[DD-PBE0 on HSE06 geometries] 2H-AlN, strontium atom occupying an aluminum lattice site, charge +2, spin 3/2, about Cs symmetry, nucleus: Al with 4 N at 1.84 to 1.91 Å, 1.91 Å from the atom with the most spin, mean of 4 alike (remark: the ground state is unsure; the isotropic part lacks core polarization): isotropic component of the aluminum-27 hyperfine interaction = -8.98 MHz, ²⁷Al anisotropic hyperfine constant b (A∥ = a + 2b) = 0.27 MHz